Relaxed structures from a DFT study of the step O-SnMe3* + H2O → O-SnMe2(OH)* + CH4 (earlier: SnMe4 binds at O-H and loses Me as CH4) on amorphous InGaZnO4 with 6.9 OH per nm²

They can include metastable forms, forms that only their symmetry keeps from distorting, and reference structures, such as a clean host or a free molecule. Many lattices were held, and may come from another functional. Learned potentials proposed many of the starting structures, and made any amorphous part.

A slab (3 C, 12 Ga, 22 H, 12 In, 55 O, 1 Sn and 12 Zn atoms), relaxed in r2SCAN+rVV10 with the first 49 atoms held:
117
Lattice="10.829 0 0 0.3179 10.7511 0 0 0 24" pbc="T T F"
H 6.159 1.301 4.788
H 9.985 6.903 4.75
O 6.706 1.677 5.482
H 1.832 8.44 5.487
O 10.09 6.826 5.7
O 8.868 9.608 5.8
H 6.772 5.285 5.884
O 2.513 8.651 6.131
H 3.297 10.146 6.311
O 6.423 4.947 6.713
Zn 3.717 7.121 6.652
Zn 6.086 3.032 6.78
O 2.601 5.678 6.766
Zn 0.766 6.134 6.838
Ga 9.493 8.29 6.821
In 7.698 0.346 6.874
O 3.888 10.652 6.912
O 5.386 7.717 7.192
O 0.259 7.92 7.801
O 4.489 2.702 7.864
Ga 4.83 9.322 7.923
O 7.258 2.042 8.019
O 1.716 3.176 7.993
Zn 1.709 9.127 7.986
H 9.552 5.044 8.146
O 6.345 10.305 8.126
In 2.622 1.39 8.152
O 10.501 5.272 8.197
O 8.415 7.617 8.2
In 3.377 4.463 8.328
In 6.727 6.307 8.395
O 9.246 10.39 8.537
O 0.994 0.127 8.631
O 3.435 8.628 8.993
In 5.629 1.426 9.35
O 4.987 5.459 9.332
Ga 10.218 0.599 9.431
O 8.09 4.944 9.369
O 9.913 2.411 9.484
Zn 8.079 2.971 9.499
In 7.68 9.351 9.533
In 0.573 3.853 9.64
In 10.23 7.105 9.588
O 3.678 0.929 9.87
O 2.184 5.177 9.933
Zn 4.381 7.154 10.131
O 6.286 7.765 10.135
O 6.467 2.804 10.714
Zn 2.419 8.978 10.718
O 0.565 8.513 10.628
O 6.583 0.071 10.733
O 1.532 2.361 10.878
Zn 5.657 4.563 11.05
O 10.405 5.541 10.972
Ga 8.675 4.984 11.189
O 8.77 8.318 11.197
O 9.95 0.354 11.28
Ga 2.89 1.188 11.613
O 3.296 7.317 11.655
Ga 7.119 7.544 11.842
Ga 10.282 9.344 11.84
O 8.908 3.309 11.96
In 2.293 5.43 12.036
O 7.174 5.711 11.979
O 3.042 10.101 12.087
In 10.753 2.184 12.226
In 6.534 1.266 12.356
O 4.245 4.601 12.415
O 4.445 1.643 12.628
Zn 4.094 8.604 12.904
O 5.998 8.474 12.965
O 1.641 1.342 13.216
O 0.975 4.07 13.297
Ga 4.693 3.234 13.541
O 1.319 6.599 13.599
O 10.821 9.639 13.587
O 6.584 2.952 13.771
Ga 8.388 3.365 13.766
O 7.401 0.054 13.854
H 1.866 7.281 14.049
Zn 1.91 10.31 13.955
O 9.716 2.11 14.2
O 8.398 7.924 14.201
Ga 7.035 9.172 14.336
O 9.109 4.929 14.373
Zn 9.219 0.312 14.488
Ga 0.212 5.348 14.532
O 2.906 8.684 14.495
In 1.621 2.588 14.851
Zn 10.313 8.424 14.989
O 3.673 3.191 15.088
Ga 8.5 6.42 15.297
H 3.363 8.716 15.343
H 4.428 6.348 15.574
O 10.331 6.694 15.734
O 1.471 0.697 15.799
O 6.115 9.03 15.91
O 0.944 4.258 15.975
O 9.98 10.05 16.11
H 0.661 0.471 16.279
H 6.381 2.375 16.337
O 7.132 6.245 16.445
H 5.99 9.874 16.353
C 3.963 6.076 16.524
H 2.884 6.237 16.476
H 6.683 7.104 16.498
H 0.377 4.214 16.751
H 9.327 9.967 16.811
Sn 4.301 3.996 16.87
H 7.002 3.951 16.92
C 6.265 3.165 17.082
H 4.402 6.684 17.315
H 2.521 2.184 17.83
H 6.376 2.75 18.085
C 2.949 3.087 18.274
H 2.149 3.777 18.542
H 3.492 2.802 19.177

A slab (3 C, 12 Ga, 22 H, 12 In, 55 O, 1 Sn and 12 Zn atoms), relaxed in rev-vdW-DF2 with the first 49 atoms held:
117
Lattice="10.829 0 0 0.3179 10.7511 0 0 0 24" pbc="T T F"
H 6.159 1.301 4.788
H 9.985 6.903 4.75
O 6.706 1.677 5.482
H 1.832 8.44 5.487
O 10.09 6.826 5.7
O 8.868 9.608 5.8
H 6.772 5.285 5.884
O 2.513 8.651 6.131
H 3.297 10.146 6.311
O 6.423 4.947 6.713
Zn 3.717 7.121 6.652
Zn 6.086 3.032 6.78
O 2.601 5.678 6.766
Zn 0.766 6.134 6.838
Ga 9.493 8.29 6.821
In 7.698 0.346 6.874
O 3.888 10.652 6.912
O 5.386 7.717 7.192
O 0.259 7.92 7.801
O 4.489 2.702 7.864
Ga 4.83 9.322 7.923
O 7.258 2.042 8.019
O 1.716 3.176 7.993
Zn 1.709 9.127 7.986
H 9.552 5.044 8.146
O 6.345 10.305 8.126
In 2.622 1.39 8.152
O 10.501 5.272 8.197
O 8.415 7.617 8.2
In 3.377 4.463 8.328
In 6.727 6.307 8.395
O 9.246 10.39 8.537
O 0.994 0.127 8.631
O 3.435 8.628 8.993
In 5.629 1.426 9.35
O 4.987 5.459 9.332
Ga 10.218 0.599 9.431
O 8.09 4.944 9.369
O 9.913 2.411 9.484
Zn 8.079 2.971 9.499
In 7.68 9.351 9.533
In 0.573 3.853 9.64
In 10.23 7.105 9.588
O 3.678 0.929 9.87
O 2.184 5.177 9.933
Zn 4.381 7.154 10.131
O 6.286 7.765 10.135
O 6.467 2.804 10.714
Zn 2.419 8.978 10.718
O 0.558 8.515 10.65
O 6.558 0.057 10.76
O 1.535 2.373 10.924
O 10.414 5.538 10.994
Zn 5.633 4.557 11.086
Ga 8.672 4.978 11.211
O 8.764 8.313 11.234
O 9.938 0.357 11.299
Ga 2.905 1.193 11.645
O 3.294 7.308 11.667
Ga 7.102 7.542 11.858
Ga 10.285 9.345 11.89
O 8.905 3.308 12.023
O 7.164 5.702 12.014
In 2.27 5.425 12.07
O 3.041 10.097 12.105
In 10.756 2.174 12.283
In 6.548 1.263 12.393
O 4.242 4.61 12.477
O 4.453 1.645 12.679
Zn 4.094 8.594 12.932
O 6.003 8.457 13.016
O 1.648 1.33 13.282
O 0.977 4.074 13.371
Ga 4.687 3.238 13.622
O 1.305 6.627 13.654
O 10.809 9.645 13.655
O 6.587 2.942 13.841
Ga 8.393 3.382 13.846
O 7.373 0.054 13.948
Zn 1.922 10.293 14.032
H 1.894 7.277 14.127
O 9.725 2.115 14.285
O 8.388 7.95 14.398
Ga 6.987 9.167 14.434
O 9.106 4.948 14.484
Zn 9.189 0.318 14.594
Ga 0.226 5.359 14.623
O 2.937 8.662 14.557
In 1.615 2.569 14.941
Zn 10.326 8.436 15.093
O 3.682 3.169 15.188
H 3.463 8.742 15.377
Ga 8.504 6.421 15.468
O 1.511 0.665 15.9
H 4.375 6.314 15.881
O 10.359 6.7 15.863
O 5.936 9.038 15.946
O 0.947 4.246 16.089
O 10.064 10.099 16.225
H 0.667 0.423 16.341
H 6.476 2.401 16.344
H 5.867 9.884 16.42
O 7.146 6.217 16.643
H 6.658 7.067 16.668
H 0.309 4.155 16.818
C 3.936 5.974 16.83
H 2.847 6.123 16.823
Sn 4.31 3.87 17.038
H 9.432 10.013 16.958
C 6.302 3.06 17.207
H 7.021 3.89 17.206
H 4.395 6.533 17.657
H 2.617 1.915 17.917
H 6.378 2.487 18.143
C 2.97 2.845 18.389
H 2.113 3.484 18.638
H 3.513 2.591 19.312

A slab (3 C, 12 Ga, 22 H, 12 In, 55 O, 1 Sn and 12 Zn atoms), relaxed in PBEsol with the first 49 atoms held:
117
Lattice="10.829 0 0 0.3179 10.7511 0 0 0 24" pbc="T T F"
H 6.159 1.301 4.788
H 9.985 6.903 4.75
O 6.706 1.677 5.482
H 1.832 8.44 5.487
O 10.09 6.826 5.7
O 8.868 9.608 5.8
H 6.772 5.285 5.884
O 2.513 8.651 6.131
H 3.297 10.146 6.311
O 6.423 4.947 6.713
Zn 3.717 7.121 6.652
Zn 6.086 3.032 6.78
O 2.601 5.678 6.766
Zn 0.766 6.134 6.838
Ga 9.493 8.29 6.821
In 7.698 0.346 6.874
O 3.888 10.652 6.912
O 5.386 7.717 7.192
O 0.259 7.92 7.801
O 4.489 2.702 7.864
Ga 4.83 9.322 7.923
O 7.258 2.042 8.019
O 1.716 3.176 7.993
Zn 1.709 9.127 7.986
H 9.552 5.044 8.146
O 6.345 10.305 8.126
In 2.622 1.39 8.152
O 10.501 5.272 8.197
O 8.415 7.617 8.2
In 3.377 4.463 8.328
In 6.727 6.307 8.395
O 9.246 10.39 8.537
O 0.994 0.127 8.631
O 3.435 8.628 8.993
In 5.629 1.426 9.35
O 4.987 5.459 9.332
Ga 10.218 0.599 9.431
O 8.09 4.944 9.369
O 9.913 2.411 9.484
Zn 8.079 2.971 9.499
In 7.68 9.351 9.533
In 0.573 3.853 9.64
In 10.23 7.105 9.588
O 3.678 0.929 9.87
O 2.184 5.177 9.933
Zn 4.381 7.154 10.131
O 6.286 7.765 10.135
O 6.467 2.804 10.714
Zn 2.419 8.978 10.718
O 0.566 8.514 10.627
O 6.57 0.069 10.742
O 1.529 2.357 10.889
O 10.409 5.54 10.97
Zn 5.664 4.564 11.061
Ga 8.678 4.981 11.186
O 8.769 8.315 11.199
O 9.943 0.355 11.279
Ga 2.898 1.19 11.621
O 3.294 7.311 11.648
Ga 7.116 7.536 11.84
Ga 10.284 9.346 11.835
O 8.911 3.318 11.98
In 2.31 5.409 12.046
O 7.179 5.704 11.987
O 3.052 10.096 12.087
In 10.753 2.179 12.239
In 6.527 1.252 12.376
O 4.268 4.603 12.436
O 4.443 1.647 12.651
Zn 4.099 8.595 12.894
O 5.997 8.447 12.978
O 1.641 1.32 13.223
O 0.975 4.048 13.313
Ga 4.699 3.236 13.572
O 1.375 6.556 13.637
O 10.813 9.627 13.586
O 6.59 2.92 13.803
Ga 8.392 3.359 13.786
O 7.364 0.029 13.907
Zn 1.906 10.288 13.964
H 1.923 7.272 14.075
O 9.701 2.078 14.203
O 8.406 7.908 14.248
Ga 7.02 9.13 14.365
Zn 9.193 0.284 14.491
O 9.115 4.896 14.455
O 2.895 8.643 14.475
Ga 0.237 5.329 14.562
In 1.631 2.56 14.865
Zn 10.315 8.414 14.992
O 3.674 3.196 15.119
H 3.368 8.685 15.327
Ga 8.517 6.406 15.359
O 1.48 0.657 15.808
O 10.361 6.691 15.751
O 6.056 8.92 15.911
O 0.942 4.213 16.018
H 4.405 6.4 16.1
O 10.078 10.07 16.111
H 0.611 0.409 16.201
H 6.506 2.618 16.289
H 6.006 9.733 16.439
O 7.174 6.289 16.539
H 6.711 7.162 16.528
H 0.279 4.087 16.718
H 2.763 6.116 16.813
C 3.844 5.956 16.936
H 9.466 9.999 16.861
Sn 4.226 3.862 16.993
C 6.255 3.224 17.174
H 6.886 4.126 17.208
H 2.527 1.856 17.701
H 4.192 6.417 17.874
H 6.376 2.625 18.09
C 2.915 2.73 18.255
H 2.075 3.353 18.597
H 3.478 2.37 19.131

A slab (2 C, 12 Ga, 20 H, 12 In, 56 O, 1 Sn and 12 Zn atoms), relaxed in r2SCAN+rVV10 with the first 49 atoms held:
115
Lattice="10.829 0 0 0.3179 10.7511 0 0 0 24" pbc="T T F"
H 6.159 1.301 4.788
H 9.985 6.903 4.75
O 6.706 1.677 5.482
H 1.832 8.44 5.487
O 10.09 6.826 5.7
O 8.868 9.608 5.8
H 6.772 5.285 5.884
O 2.513 8.651 6.131
H 3.297 10.146 6.311
O 6.423 4.947 6.713
Zn 3.717 7.121 6.652
Zn 6.086 3.032 6.78
O 2.601 5.678 6.766
Zn 0.766 6.134 6.838
Ga 9.493 8.29 6.821
In 7.698 0.346 6.874
O 3.888 10.652 6.912
O 5.386 7.717 7.192
O 0.259 7.92 7.801
O 4.489 2.702 7.864
Ga 4.83 9.322 7.923
O 7.258 2.042 8.019
O 1.716 3.176 7.993
Zn 1.709 9.127 7.986
H 9.552 5.044 8.146
O 6.345 10.305 8.126
In 2.622 1.39 8.152
O 10.501 5.272 8.197
O 8.415 7.617 8.2
In 3.377 4.463 8.328
In 6.727 6.307 8.395
O 9.246 10.39 8.537
O 0.994 0.127 8.631
O 3.435 8.628 8.993
In 5.629 1.426 9.35
O 4.987 5.459 9.332
Ga 10.218 0.599 9.431
O 8.09 4.944 9.369
O 9.913 2.411 9.484
Zn 8.079 2.971 9.499
In 7.68 9.351 9.533
In 0.573 3.853 9.64
In 10.23 7.105 9.588
O 3.678 0.929 9.87
O 2.184 5.177 9.933
Zn 4.381 7.154 10.131
O 6.286 7.765 10.135
O 6.467 2.804 10.714
Zn 2.419 8.978 10.718
O 0.568 8.507 10.633
O 6.587 0.075 10.725
O 1.531 2.363 10.885
Zn 5.66 4.569 11.048
O 10.405 5.538 10.972
Ga 8.671 4.988 11.194
O 8.774 8.32 11.189
O 9.959 0.349 11.281
Ga 2.894 1.205 11.611
O 3.298 7.33 11.658
Ga 10.279 9.339 11.842
O 8.904 3.299 11.943
Ga 7.122 7.565 11.858
In 2.283 5.457 12.033
O 7.169 5.724 11.974
O 3.03 10.117 12.082
In 10.747 2.179 12.22
In 6.53 1.258 12.353
O 4.236 4.618 12.416
O 4.445 1.664 12.611
O 5.995 8.534 12.942
Zn 4.1 8.619 12.905
O 1.63 1.352 13.235
O 0.993 4.095 13.296
Ga 4.709 3.257 13.527
O 1.273 6.64 13.578
O 10.818 9.639 13.591
O 7.405 0.062 13.847
O 6.586 2.949 13.766
Ga 8.39 3.362 13.751
Zn 1.906 10.299 13.892
H 1.828 7.302 14.044
O 8.368 7.922 14.143
O 9.722 2.117 14.199
O 9.11 4.947 14.288
Ga 7.017 9.187 14.358
Zn 9.216 0.318 14.489
Ga 0.185 5.378 14.52
O 2.909 8.707 14.498
In 1.622 2.639 14.834
Zn 10.256 8.43 14.99
O 3.732 3.119 15.111
Ga 8.439 6.406 15.228
H 3.37 8.763 15.343
O 10.258 6.696 15.724
O 1.52 0.759 15.857
O 0.923 4.288 15.955
O 6.246 8.991 15.98
H 7.087 1.842 16.127
O 9.951 10.057 16.114
H 5.658 9.735 16.218
H 0.709 0.521 16.33
O 7.03 6.062 16.28
H 3.213 0.299 16.379
H 6.545 6.894 16.408
O 4.185 0.38 16.491
H 6.922 3.56 16.646
Sn 4.556 2.31 16.786
H 0.407 4.281 16.766
H 9.25 9.968 16.769
C 6.667 2.522 16.869
H 7.009 2.258 17.871
H 3.02 4.098 18.096
H 2.298 2.469 18.221
C 3.223 3.044 18.284
H 3.659 2.92 19.275

A slab (2 C, 12 Ga, 20 H, 12 In, 56 O, 1 Sn and 12 Zn atoms), relaxed in rev-vdW-DF2 with the first 49 atoms held:
115
Lattice="10.829 0 0 0.3179 10.7511 0 0 0 24" pbc="T T F"
H 6.159 1.301 4.788
H 9.985 6.903 4.75
O 6.706 1.677 5.482
H 1.832 8.44 5.487
O 10.09 6.826 5.7
O 8.868 9.608 5.8
H 6.772 5.285 5.884
O 2.513 8.651 6.131
H 3.297 10.146 6.311
O 6.423 4.947 6.713
Zn 3.717 7.121 6.652
Zn 6.086 3.032 6.78
O 2.601 5.678 6.766
Zn 0.766 6.134 6.838
Ga 9.493 8.29 6.821
In 7.698 0.346 6.874
O 3.888 10.652 6.912
O 5.386 7.717 7.192
O 0.259 7.92 7.801
O 4.489 2.702 7.864
Ga 4.83 9.322 7.923
O 7.258 2.042 8.019
O 1.716 3.176 7.993
Zn 1.709 9.127 7.986
H 9.552 5.044 8.146
O 6.345 10.305 8.126
In 2.622 1.39 8.152
O 10.501 5.272 8.197
O 8.415 7.617 8.2
In 3.377 4.463 8.328
In 6.727 6.307 8.395
O 9.246 10.39 8.537
O 0.994 0.127 8.631
O 3.435 8.628 8.993
In 5.629 1.426 9.35
O 4.987 5.459 9.332
Ga 10.218 0.599 9.431
O 8.09 4.944 9.369
O 9.913 2.411 9.484
Zn 8.079 2.971 9.499
In 7.68 9.351 9.533
In 0.573 3.853 9.64
In 10.23 7.105 9.588
O 3.678 0.929 9.87
O 2.184 5.177 9.933
Zn 4.381 7.154 10.131
O 6.286 7.765 10.135
O 6.467 2.804 10.714
Zn 2.419 8.978 10.718
O 0.558 8.513 10.654
O 6.569 0.063 10.754
O 1.534 2.371 10.936
O 10.417 5.538 10.994
Zn 5.634 4.557 11.084
Ga 8.671 4.986 11.212
O 8.766 8.311 11.238
O 9.942 0.352 11.301
Ga 2.906 1.196 11.643
O 3.291 7.312 11.666
Ga 7.097 7.554 11.864
Ga 10.284 9.34 11.896
O 8.904 3.305 12.005
O 7.161 5.71 12.011
In 2.261 5.438 12.071
O 3.025 10.103 12.108
In 10.749 2.169 12.284
In 6.545 1.252 12.396
O 4.232 4.615 12.474
O 4.45 1.652 12.669
Zn 4.094 8.587 12.938
O 6.002 8.505 12.986
O 1.631 1.329 13.31
O 0.988 4.089 13.375
Ga 4.698 3.25 13.607
O 1.274 6.653 13.643
O 10.797 9.638 13.666
O 6.587 2.944 13.829
Ga 8.392 3.391 13.827
O 7.346 0.061 13.975
Zn 1.92 10.276 13.997
H 1.869 7.287 14.128
O 9.716 2.119 14.279
O 9.102 4.978 14.409
O 8.331 7.984 14.46
Ga 6.909 9.188 14.484
Zn 9.171 0.318 14.586
Ga 0.205 5.386 14.619
O 2.936 8.67 14.561
In 1.616 2.611 14.931
Zn 10.267 8.452 15.128
O 3.734 3.139 15.209
H 3.517 8.744 15.347
Ga 8.448 6.403 15.443
O 10.299 6.7 15.869
O 5.808 9.003 15.923
O 1.554 0.729 15.971
O 0.94 4.278 16.07
H 7.084 1.934 16.23
O 10.084 10.139 16.234
H 5.449 9.854 16.282
H 0.703 0.466 16.389
O 7.057 6.001 16.527
H 6.499 6.802 16.615
H 3.192 0.419 16.673
H 6.99 3.648 16.84
H 0.353 4.224 16.845
O 4.165 0.515 16.859
Sn 4.571 2.47 16.966
C 6.702 2.601 17.015
H 9.448 10.072 16.966
H 7.039 2.271 18.008
H 3.007 4.393 18.062
C 3.281 3.391 18.417
H 2.383 2.766 18.52
H 3.799 3.456 19.383

A slab (2 C, 12 Ga, 20 H, 12 In, 56 O, 1 Sn and 12 Zn atoms), relaxed in PBEsol with the first 49 atoms held:
115
Lattice="10.829 0 0 0.3179 10.7511 0 0 0 24" pbc="T T F"
H 6.159 1.301 4.788
H 9.985 6.903 4.75
O 6.706 1.677 5.482
H 1.832 8.44 5.487
O 10.09 6.826 5.7
O 8.868 9.608 5.8
H 6.772 5.285 5.884
O 2.513 8.651 6.131
H 3.297 10.146 6.311
O 6.423 4.947 6.713
Zn 3.717 7.121 6.652
Zn 6.086 3.032 6.78
O 2.601 5.678 6.766
Zn 0.766 6.134 6.838
Ga 9.493 8.29 6.821
In 7.698 0.346 6.874
O 3.888 10.652 6.912
O 5.386 7.717 7.192
O 0.259 7.92 7.801
O 4.489 2.702 7.864
Ga 4.83 9.322 7.923
O 7.258 2.042 8.019
O 1.716 3.176 7.993
Zn 1.709 9.127 7.986
H 9.552 5.044 8.146
O 6.345 10.305 8.126
In 2.622 1.39 8.152
O 10.501 5.272 8.197
O 8.415 7.617 8.2
In 3.377 4.463 8.328
In 6.727 6.307 8.395
O 9.246 10.39 8.537
O 0.994 0.127 8.631
O 3.435 8.628 8.993
In 5.629 1.426 9.35
O 4.987 5.459 9.332
Ga 10.218 0.599 9.431
O 8.09 4.944 9.369
O 9.913 2.411 9.484
Zn 8.079 2.971 9.499
In 7.68 9.351 9.533
In 0.573 3.853 9.64
In 10.23 7.105 9.588
O 3.678 0.929 9.87
O 2.184 5.177 9.933
Zn 4.381 7.154 10.131
O 6.286 7.765 10.135
O 6.467 2.804 10.714
Zn 2.419 8.978 10.718
O 0.562 8.514 10.636
O 6.576 0.071 10.738
O 1.524 2.356 10.906
O 10.413 5.543 10.969
Zn 5.664 4.562 11.062
Ga 8.681 4.988 11.186
O 8.764 8.309 11.232
O 9.945 0.347 11.282
Ga 2.894 1.191 11.62
O 3.295 7.317 11.644
Ga 7.094 7.541 11.828
Ga 10.286 9.342 11.857
O 8.914 3.321 11.968
In 2.308 5.427 12.05
O 7.18 5.711 11.985
O 3.046 10.103 12.08
In 10.741 2.167 12.246
In 6.529 1.242 12.382
O 4.265 4.613 12.442
O 4.442 1.655 12.634
Zn 4.105 8.589 12.902
O 6.012 8.441 12.976
O 1.611 1.302 13.254
O 0.995 4.072 13.315
Ga 4.714 3.242 13.558
O 1.383 6.587 13.646
O 10.785 9.608 13.623
O 6.596 2.935 13.785
Ga 8.396 3.395 13.775
O 7.333 0.026 13.933
Zn 1.922 10.254 13.945
H 1.941 7.277 14.11
O 9.681 2.095 14.203
O 9.119 4.97 14.374
Zn 9.16 0.292 14.497
O 2.945 8.671 14.502
Ga 6.838 9.196 14.474
Ga 0.237 5.371 14.56
O 8.264 8.034 14.681
In 1.641 2.604 14.848
O 3.733 3.143 15.141
Zn 10.241 8.476 15.115
H 3.625 8.802 15.212
Ga 8.509 6.373 15.459
O 5.512 9.156 15.709
O 10.353 6.704 15.775
O 1.56 0.734 15.889
O 0.923 4.234 16.001
H 5.245 10.026 16.126
H 7.006 2.005 16.173
O 10.161 10.19 16.152
H 0.689 0.452 16.263
H 3.086 0.483 16.608
O 7.245 5.831 16.62
H 0.275 4.113 16.717
O 4.06 0.563 16.845
H 6.614 6.561 16.761
Sn 4.504 2.494 16.927
H 6.909 3.681 16.883
H 9.559 10.16 16.914
C 6.614 2.623 16.995
H 2.757 4.326 17.85
H 6.947 2.233 17.97
C 3.227 3.458 18.335
H 2.455 2.738 18.65
H 3.811 3.779 19.21
